Calculated properties

| Crystal | Space group | Method | Remark | Energy relative to the composition-weighted average of SbAlO3 and SbScO3 in their R3m forms [meV atom⁻¹] |
|---|---|---|---|---|
| Sb2ScAlO6 | R3m | HSE06 hybrid DFT | doubtful: it includes the strain energy of another functional's geometry | 16.51 |